r2SCAN gives Co₃MgB₂ (P6₄22) a shortest B–B bond length of 1.90 Å, a shortest Co–B bond length of 2.00 Å and a shortest Mg–B bond length of 2.61 Å.
r2SCAN+rVV10 gives BiAgFr₂Cl₆ (Fm-3m) a shortest Ag–Cl bond length of 2.68 Å, a shortest Bi–Cl bond length of 2.70 Å and a shortest Fr–Cl bond length of 3.81 Å.
r2SCAN predicts that Ca3IrIn3Ge2 (P-62m) has a shortest Ir–In bond length of 2.83 Å, a shortest In–Ge bond length of 2.84 Å and a shortest Ca–Ir bond length of 3.03 Å.
r2SCAN gives GaIr₂TiLa (I-4m2) a shortest Ir–Ga bond length of 2.57 Å, a shortest Ti–Ir bond length of 2.57 Å and a shortest La–Ir bond length of 3.18 Å.
r2SCAN+rVV10 gives FrRbO2 (C2/c) a shortest O–O bond length of 1.50 Å, a shortest Rb–O bond length of 2.76 Å and a shortest Fr–O bond length of 2.92 Å.
r2SCAN+rVV10 predicts that cesium tetrachloroplatinate (P4/mmm) has a shortest Pt–Cl bond length of 2.32 Å and a shortest Cs–Cl bond length of 3.49 Å.
r2SCAN gives Nb5MoSn2 (P-4m2) a shortest Nb–Nb bond length of 2.61 Å, a shortest Nb–Mo bond length of 2.64 Å and a shortest Nb–Sn bond length of 2.94 Å.
r2SCAN+U predicts that NpCl3 (P63/m) has a shortest Np–Cl bond length of 2.92 Å.
r2SCAN gives CdCuSm (P-62m) a shortest Cu–Cd bond length of 2.71 Å and a shortest Sm–Cu bond length of 3.01 Å.
r2SCAN gives IrScGe (P-62m) a shortest Ir–Ge bond length of 2.53 Å and a shortest Sc–Ge bond length of 2.78 Å.
r2SCAN+rVV10 gives ordered AgI₀.₅Br₀.₅ (I-42d) a shortest Ag–Br bond length of 2.70 Å and a shortest Ag–I bond length of 2.81 Å.
r2SCAN predicts that Ga₂NbTi (Amm2) has a shortest Ga–Ga bond length of 2.46 Å, a shortest Ti–Ga bond length of 2.62 Å and a shortest Nb–Ga bond length of 2.64 Å.
r2SCAN predicts that Ca2AgAtO6 (R3) has a shortest At–O bond length of 2.03 Å, a shortest Ag–O bond length of 2.29 Å and a shortest Ca–O bond length of 2.30 Å.
r2SCAN predicts that TaIr₂Si (Cmcm) has a shortest Ir–Si bond length of 2.37 Å and a shortest Ta–Si bond length of 2.64 Å.
r2SCAN predicts that Al₆MoZr (P4/mmm) has a shortest Al–Al bond length of 2.73 Å, a shortest Mo–Al bond length of 2.73 Å and a shortest Zr–Al bond length of 2.73 Å.
r2SCAN predicts that YFeNi2 (P63/mmc) has a shortest Fe–Ni bond length of 2.38 Å and a shortest Y–Ni bond length of 2.81 Å.
r2SCAN+rVV10 gives Rb2Tl2PbBr6 (C2/m) a shortest Pb–Br bond length of 3.04 Å, a shortest Tl–Br bond length of 3.26 Å and a shortest Rb–Br bond length of 3.38 Å.
r2SCAN gives YbNdS₃ (Cmcm) a shortest Yb–S bond length of 2.62 Å and a shortest Nd–S bond length of 2.80 Å.
r2SCAN gives NbUKO₆ (Pnma) a shortest U–O bond length of 1.81 Å, a shortest Nb–O bond length of 1.95 Å and a shortest K–O bond length of 2.63 Å.
r2SCAN predicts that AlTi₂Sb₃ (P-4m2) has a shortest Al–Sb bond length of 2.70 Å and a shortest Ti–Sb bond length of 2.89 Å.
r2SCAN gives Sb2O(SO4)(TeO3) (P-1) a shortest S–O bond length of 1.46 Å, a shortest Te–O bond length of 1.89 Å and a shortest Sb–O bond length of 1.96 Å.
r2SCAN predicts that AlZn₂AcSi (Imm2) has a shortest Zn–Si bond length of 2.50 Å, a shortest Zn–Zn bond length of 2.56 Å, a shortest Zn–Al bond length of 2.57 Å and a shortest Ac–Si bond length of 3.31 Å.
r2SCAN gives Sc3Ni2RuGa3 (P-62m) a shortest Ni–Ga bond length of 2.56 Å, a shortest Ru–Ga bond length of 2.59 Å and a shortest Sc–Ni bond length of 2.73 Å.
r2SCAN gives Sr2PdO4 (I4/mmm) a shortest Pd–O bond length of 1.97 Å and a shortest Sr–O bond length of 2.43 Å.